Task: estimate the r²SCAN result for Zr2FeRh (P4/mmm, tetragonal).
Answer: free-carrier plasma energy without interband screening 4.49 eV, lowest principal unscreened plasma frequency 4.20 eV, position of the lowest plasmon resonance 12.29 eV, plasmonic FOM (−Re ε/Im ε) at 633 nm 0.23, absorptance averaged over the solar spectrum in the opaque limit 40 % and daylight transmission at 10 nm thickness 23 %

Task: estimate the r2SCAN+rVV10 shifted to the HSE06 gap result for SnCl4·5H2O (C2/c, monoclinic).
Answer: direct-transition absorption onset at α = 1 × 10⁴ cm⁻¹ 5.01 eV, calculated onset–gap separation (E_onset − E_gap) 0.10 eV, direct-transition absorption onset at α = 10 × 10⁴ cm⁻¹ 5.58 eV, direct absorption coefficient at 589 nm 0.00 per μm and ideal solar cell efficiency η (thickness L = 0.5 μm, direct absorption) 0.0 %